Computed values

a free-standing (001) film of 10 cation layers cut from rutile (P42/mnm) SnO2, with 1 HF taken up on each face per 23 Å² cell / r²SCAN+rVV10 (remark: not checked against measurements; sensitive to the arrangement of H) / mean Bader charge of the cations in cation layer 7 from the higher-vacuum-level face: 2.60 e / mean Bader charge of the cations in cation layer 8 from the higher-vacuum-level face: 2.60 e / mean Bader charge of the cations in cation layer 9 from the higher-vacuum-level face: 2.60 e / mean Bader charge of the cations in cation layer 10 from the higher-vacuum-level face: 2.56 e